Simulation summary

According to MS2, SnLu2Te (space group I-42d) (remark: doubtful: it includes the strain energy of another functional's geometry) has a ΔHf of -0.3 eV/atom.
At the r²SCAN level, Mg2GeO4 (space group C2/m) (fixed Mg2SnO4 cell) (remark: doubtful: a control may not isolate what it is meant to, or may not be quite as described) shows a hole effective mass (harmonic mean over directions) of 2.517 m₀ and a median of the optical transition energies of 10.53 eV.
According to PBEsol+SOC, Ag7Cu (space group Fm-3m) has a calculated band gap of 0.0 eV.
According to r²SCAN, Cu2Mo2Nb3 (space group R3m) (external pressure of 4.5 GPa) has a volume change of -2.412 %.
At the HSE06 level, AlFeCu2O4 (space group P312) shows a calculated band gap of 1.5 eV.
At the GFN1-xTB (tight binding) level, MoWNbSe6 (space group Cm) (external pressure of 3 GPa) shows a volume per atom of 18 Å³/atom.
At the HSE12s level, SnAlLiSc (space group Pmmm) (remark: without LO-TO splitting) shows a top zone-centre optical mode of 369 1/cm.
According to TASK, Al8GaInAs4P6 (space group Pm) (+1.5% biaxial (001) strain at constant perpendicular cell length) has a hole effective mass (harmonic mean over directions) of 0.331 m₀.